| Crystal | Space group | System | Method | Remark | Work function Φ [eV] |
|---|---|---|---|---|---|
| TiNb2Ga2 | P4/mbm | (100) surface, 13.6 Å film | PBEsol | - | 4.0 |
| fluorite-type PtSn2 | Fm-3m | (311) surface, 5.8 Å film | r²SCAN | doubtful | 4.5 |
| MoMnFeAl | F-43m | (110) surface, 8.2 Å film | r²SCAN | doubtful | 4.7 |
| Hf2Mo2C3 | C2/m | (110) surface, 9.0 Å film | vdW-DF3-opt2 | - | 3.4 |
| La2AsSb | - | (110) thin film, about 9 Å thick ({100} on the underlying cubic axes) | HSE06 | - | 3.9 |
| Fe6PtPdNi2 | P4mm | (110) surface, 7.5 Å film | BEEF-vdW | - | 4.8 |
| Sc5Co4Cu | P4/mmm | (110) surface, 8.7 Å film | r2SCAN+rVV10 | - | 3.9 |
| La2Rh3Ge | P6_3/mmc | (10-10) surface, 9.7 Å film | r²SCAN | - | 2.9 |
| La4GeSb | P2_1/m | (100) surface, 12.2 Å film | PBEsol | - | 2.5 |
| SrAgIn | P-62m | (10-10) surface, 20.2 Å film | PBEsol | - | 2.7 |
| Ti2Ru3Ni2Al3 | P4mm | (110) surface, 4.3 Å film | HSE06 | - | 4.6 |
| Sr2Ag | C2/m | (001) surface, 22.5 Å film | HSE06 | - | 2.6 |